Calculated properties

titanium sulfide (TiS2) (P-3m1) by GFN1-xTB (tight binding) (remark: doubtful: it relaxed to a cell whose proportions differ from the given one's by over 8%) => lowest zone-center optical phonon frequency (negative if imaginary) 230.5 cm-1
hafnium tantalum tungsten carbide (HfTa2W2C5) (Imm2) by SevenNet-l3i5 (machine-learned potential) => lowest zone-center optical phonon frequency (negative if imaginary) -77.70 cm-1